Calculated properties

[r2SCAN+D3(BJ)] MgCdZnSe₃ in P6₃mc, (101̄0) surface, 3.6 Å thick: surface energy γ = 0.4 J/m2
[PBEsol] Fe2Rh6B in Fm-3m, (111) surface, 13.4 Å film: surface energy γ = 2.3 J/m2
[WC] IrSbP in P2₁/c, (001) surface, 11.5 Å thick (remark: doubtful: it includes the strain energy of another functional's geometry): surface energy γ = 1.5 J/m2
[SevenNet-0 (machine-learned potential)] U₂O₂Te in I4/mmm, (101) surface, 11.1 Å thick: surface energy γ = 0.9 J/m2
[r²SCAN] cherepanovite (RhAs), (100) surface, 5.6 Å thick: surface energy γ = 1.6 J/m2
[PBEsol] SrPdZnGa₂ in I4̄m2, (100) surface, 8.7 Å thick: surface energy γ = 1.0 J/m2
[r2SCAN+SOC] AuAl in P4/nmm, (100) surface, 10.6 Å thick: surface energy γ = 1.1 J/m2
[HSE03] half-Heusler YbPdBi, (110) surface, 11.7 Å thick (remark: doubtful: it includes the strain energy of another functional's geometry): surface energy γ = 0.7 J/m2
[r²SCAN] Mn2As2O7 in C2/m, (110) surface, 5.2 Å film (remark: not the ground state): surface energy γ = 0.6 J/m2
[r²SCAN] Sr₃Cu₂O₅ in Immm, (010) surface, 3.9 Å thick: surface energy γ = 1.1 J/m2
[r2SCAN+SOC] Ca₂LaZn₃ in P4/mmm, (110) surface, 10.2 Å thick (remark: doubtful: it includes the strain energy of another functional's geometry): surface energy γ = 0.7 J/m2
[HISS] Pb₄O₂SBr₂ in C2/m, (010) surface, 4.1 Å thick (remark: doubtful: it includes the strain energy of another functional's geometry): surface energy γ = 0.2 J/m2
[HSE06] BaNiSnGe₂ in I4mm, (100) surface, 9.1 Å thick (remark: doubtful: it includes the strain energy of another functional's geometry): surface energy γ = 0.7 J/m2
[SevenNet-0 (machine-learned potential)] Au3Sn2Sb2 in C2/m, (110) surface, 12.1 Å film: surface energy γ = 0.2 J/m2
[r²SCAN] PtPd5 in P-6m2, (11-20) surface, 5.4 Å film: surface energy γ = 1.8 J/m2
[MACE-MPA-0 (machine-learned potential)] CaIrGaAl in R3m, (112̄0) surface, 17.1 Å thick: surface energy γ = 1.0 J/m2
[r2SCAN+D3(BJ)] Sc₂BiSe in R3̄m, (101̄0) surface, 5.7 Å thick (remark: doubtful: it includes the strain energy of another functional's geometry): surface energy γ = 1.2 J/m2
[PET-OMAD-S (machine-learned potential)] Ag₂S in P2₁2₁2₁, (001) surface, 10.6 Å thick: surface energy γ = 0.4 J/m2
[HSE12s] Au₂Ni₃Sn₂ in R3̄m, (101̄1) surface, 11.0 Å thick (remark: doubtful: it includes the strain energy of another functional's geometry): surface energy γ = 1.4 J/m2
[PBEsol] Ni2SnAs in Pmmn, (001) surface, 6.5 Å film: surface energy γ = 1.1 J/m2
[HSE06] SrAl₂Te₄ in I422, (100) surface, 8.2 Å thick: surface energy γ = 0.1 J/m2
[r²SCAN] Li₃PrSb₂ in P3̄m1, (101̄0) surface, 7.9 Å thick: surface energy γ = 0.9 J/m2
[HSE06] Mn3Fe in P63/mmc, (10-11) surface, 11.5 Å film (remark: doubtful: it includes the strain energy of another functional's geometry): surface energy γ = 3.3 J/m2
[HSE06] ScAlGe in Cmcm, (100) surface, 5.9 Å thick (remark: doubtful: it includes the strain energy of another functional's geometry): surface energy γ = 1.4 J/m2
[PBEsol] Ta₄W in I4/m, (100) surface, 7.3 Å thick: surface energy γ = 3.2 J/m2
[optB88-vdW] In₄GaP₅ in I4̄, (100) surface, 13.7 Å thick (remark: doubtful: it includes the strain energy of another functional's geometry): surface energy γ = 1.0 J/m2
[r²SCAN] BaWO₄ in P2₁/m, (001) surface, 7.3 Å thick: surface energy γ = 0.4 J/m2
[HSE06] Sc2ZnGa in Fm-3m, (110) surface, 7.0 Å film (remark: doubtful: it includes the strain energy of another functional's geometry): surface energy γ = 1.4 J/m2
[PBEsol] K2TiBr4I2 in C2/m, (001) surface, 12.5 Å film: surface energy γ = 0.1 J/m2
[HSE06] half-Heusler ZrNiBi, (110) surface, 8.8 Å thick (remark: doubtful: it includes the strain energy of another functional's geometry): surface energy γ = 1.0 J/m2
[PBEsol] In3Ga2P5 in C2, (100) surface, 13.5 Å film: surface energy γ = 1.1 J/m2
[r²SCAN] AmCl3 in P63/m, (0001) surface, 4.1 Å film (remark: doubtful: it includes the strain energy of another functional's geometry): surface energy γ = 0.0 J/m2